Simulation summary

We ran r2SCAN+rVV10 on Fr$_{2}$LiNbS$_{4}$ (P$\bar{1}$, No. 2) and found that its hull distance is 0.0 meV atom⁻¹, its density ρ is 4.44 g/cm3 and its energy of formation including the spin-orbit interaction is -1.444 eV per atom.